| Crystal | System | Method | Remark | NQCC C_Q for ¹⁷O [MHz] |
|---|---|---|---|---|
| InGaZnO₄ (amorphous) | O atom (bonded to 2 In and 1 Ga at 1.83 to 2.06 Å), defect-free, quenched sample 5 | r2SCAN with semicore states | such values missed their lab check; a learned potential made the glass | 5.39 |